Computed values

crystal	case	method	remark	most stable charge state from VBM to CBM of ML WSe$_{2}$ [e]
O dangling bond on a single Al with the O exchanged for F, near the interface of amorphous Al$_{2}$O$_{3}$ deposited on monolayer WSe$_{2}$	distance from interface 2 into the amorphous Al$_{2}$O$_{3}$: 1.0 Å	HSE06+D3(BJ)	one site in one model; shallow levels aren't counted	0.00